Simulation summary

- niobium disulfide (NbS2) [No. 194]: WC density of states within about 0.2 eV of the Fermi energy 0.849 states/eV per atom
- MgAlB4 [Immm], Ga substituting for Al, 1 in 4: MACE-MPA-0 (machine-learned potential) energy of substitution 1.61 eV